Simulation summary

compound; space group; case; method; remark; result
gaseous Ti(OtBu)3⁺; -; singlet, cation of: tris(tert-butoxo)titanium; ωB97X-D3(BJ); -; "Hirshfeld charge on Ti 0.88 e; Hirshfeld charge on each tert-butoxo ligand 0.04 e"
a free-standing (101) film of 8 cation layers cut from non-polar orthorhombic (Pbcn) Hf0.5Zr0.5O2; -; indexed on a 4.9 × 5.7 × 5.2 Å cell, Hf and Zr in alternate planes, bare; r2SCAN+rVV10; "not checked against measurements; it may have no barrier to the lower form; only metastable; the k-mesh can miss a band edge"; "EA (bulk band edge, higher-vacuum-level surface) 2.09 eV; electron affinity measured from the bulk EC to the lower of the two surface vacuum levels 1.17 eV"
amorphous In-Zn mixed oxide with a molar In-to-Zn ratio of 1:5; -; "O atom (neighbours Zn at 1.97 Å (which has 4 O), Zn at 2.05 Å (4 O), Zn at 2.07 Å (4 O), In at 2.18 Å (3 O); 2.74 Å from the defect) at an O vacancy holding one H (charge 0; as H on metal; the missing O was bonded to 1 In and 2 Zn; nearest metals In at 1.7 Å, Zn at 2.2 Å, Zn at 2.5 Å, Zn at 2.6 Å and Zn at 3.1 Å)"; r²SCAN; "a learned potential made the glass; this form is never the stable one in HSE06"; "s-projected atomic spin population (PAW sphere) 0.003 electrons; spin-up minus spin-down p occupancy of the atom's PAW sphere 0.070 electrons"
solid Ga2(C2H4S2)2(Me)2 (C2H4S2 has SMILES [S-]CC[S-]); -; molecular crystal, space group P-1, Z = 1 in the primitive cell; rev-vdW-DF2; -; "density 1.994 g cm⁻³; lowest optical phonon frequency at q = 0 48 cm^-1"
gas-phase reaction NiCl2(thf) → NiCl2 + THF; -; thf: tetrahydrofuran; r2SCAN-D4//PBE0-D3(BJ); this method missed its lab check; BDE at 298 K 93.7 kJ mol⁻¹
gas-phase dissociation Ta(NtBu)(NEt2)2 → Ta(NtBu)(NEt2) + NEt2; -; -; ωB97M-V//ωB97X-D3(BJ); not checked against measurements; BDE at 0 K 3.96 eV
decomposition of adsorbed SiH2OC(CH3)(CHC(CH3)(O)) to adsorbed acetylacetonate and adsorbed SiH2 on the silicon-terminated (011) surface of PtSi (indexed with b < a < c); -; acac: acetylacetonate; rev-vdW-DF2; not checked against measurements; reaction energy E_rxn, non-interacting separate adsorbates 0.47 eV
a shorted capacitor of polar (Pca21) ZrO2 (001) between Al(111) electrodes; -; 8 cation planes thick, fcc Al strained to fit the film, abrupt single-domain model, polarization counted from cubic fluorite, planes counted from the interface that the polarization points away from; r2SCAN+rVV10; "not checked against measurements; the electrode is strained by up to 6.5%"; "average cation Bader charge in cation layer 7 2.68 e; average cation Bader charge in cation layer 8 2.30 e"
H2S on clean monoclinic WO3(001); -; molecular adsorption, coverage 0.92 nm⁻²; RPBE-D3//r2SCAN+rVV10; not checked against measurements; E_ads (negative for stable adsorption) -0.69 eV
clean In2O3(111), bixbyite (D5_3) structure; -; reaction In* + 3 HCl(g) + 2 CO(g) → In vacancy holding 3 H + InCl3(CO)2(g) at a top In atom (originally bonded to 5 O), lateral cell area of 1.78 nm²; HSE06-D3(BJ)//r2SCAN+rVV10; not checked against measurements; ΔE_overall per atom removed -2.09 eV
HfO2 in the centrosymmetric orthorhombic Pbcn structure with yttrium substituting for 6.25% of the cations and fluorine for 3.12% of the anions; -; unstressed, disorder represented by a single Hf30Y2O62F2 quasirandom cell; HSE06 on r2SCAN+rVV10 geometries; not checked against measurements; calculated band-gap energy (counting any defect levels) 6.5 eV
4H-SiC; P63mc; interstitial C next to interstitial H, 4H polytype, charge -1, C1 symmetry, atom: the defect's C, with 1 H, 1 C and 2 Si as neighbours; r²SCAN; further local modes may be missing; "maximum eigenvalue of the atom's 3×3 on-site Hessian block (all other atoms frozen) 55.7 eV/Å²; middle eigenvalue of the on-site force-constant matrix with all other atoms held fixed 43.3 eV/Å²; smallest eigenvalue of the on-site force-constant matrix with all other atoms held fixed 19.4 eV/Å²"
amorphous In-Ga-Zn oxide (In:Ga:Zn = 1:3:6); -; "O atom (bonded to 2 Ga and 1 Zn; 3.11 Å from the defect) at an O vacancy holding one H (charge -1; as H on metal; the missing O was bonded to 2 Ga and 1 Zn; nearest metals Ga at 1.8 Å, Zn at 2.0 Å, Ga at 2.4 Å, Zn at 2.5 Å and Zn at 3.1 Å)"; r²SCAN; "not checked against measurements; a learned potential made the glass; it may ionize in a larger cell; metals trap two of the electrons, and in HSE06 such forms are almost never as stable as charge +1; without the cell's charged background, about 0.2 eV higher per unit of positive charge; with the core hole its sign may differ"; "initial-state O 1s core-level shift (CLS) from the mean O binding energy in the defect-free film 0.03 eV; initial-state chemical shift of the O 1s XPS binding energy from the same atom's defect-free value -0.01 eV"
β-Ga2O3 (C2/m) with I on 2.78% of the O sites (1.6×10²¹ cm⁻³); -; periodic array of neutral dopants, site beside 3 Ga (1 of them tetrahedral), at the undoped r2SCAN lattice, no spin-orbit coupling; TASK on r2SCAN geometries; "not checked against measurements; forms that distort the whole host were lower; the valence band edge is ill-defined"; "shift caused by doping in the lowest of the levels split from the top of the valence band -0.157 eV; spectral weight w of the lowest-lying state split from the VB edge 53 %; energy shift upon doping of the second-lowest component of the split valence band maximum -0.047 eV; VBM spectral weight (second split component from the bottom) 14 %; shift on doping of the third-lowest level into which the valence band edge splits 0.869 eV; spectral weight of the third-lowest level into which the valence band edge splits 17 %"
gas-phase dissociative ionization e⁻ + MoEtCl → MoCl⁺ + C2H5 + 2 e⁻; -; -; B2GP-PLYP-D3(BJ)//ωB97X-D3(BJ); not checked against measurements; thermodynamic threshold (T = 0 K) 10.56 eV
gas-phase ligand-exchange reaction MoF6 + BCl3 → MoClF5 + BCl2F; -; -; ωB97X-D3(BJ); -; "entropy of the singlet transition state for step 1 of 2 relative to the separated reactants at 298 K and 1 bar -157.1 J/(mol K); ΔE_ZPE (separated reactants → transition state of singlet step 1 of 2) 3.4 kJ mol⁻¹"